Calculated properties

ZrSnSe<sub>4</sub> (Pmn2<sub>1</sub>) by vdW-DF-cx → density of states within about 0.4 eV of the Fermi level 0.310 states/eV per atom
TaGe (P2<sub>1</sub>3) by r²SCAN+SOC → density of states within about 0.2 eV of the Fermi level 0.323 states/eV per atom